DFT results

Q: What does r2SCAN+rVV10 give for the reaction Ga-O + H2 → Ga-H + H-O of one molecule with one Ga-O bond in amorphous Ga2O3 (at one 1.78 Å bond picked for a low transition state and for a low product, with the attacked Ga bonded to 4 O, and the leaving O to 2 Ga at an angle of 140° to the bond, with the molecule beside it, before it reacts) (remark: a learned potential made the glass)?
A: The net atomic charge on the attacked Ga (Bader) is 1.94 e, the net Bader charge on the departing O is -1.29 e, the Bader charge q of the attacking H from the incoming molecule is -0.02 e and the Bader charge of the transferred hydrogen is 0.01 e.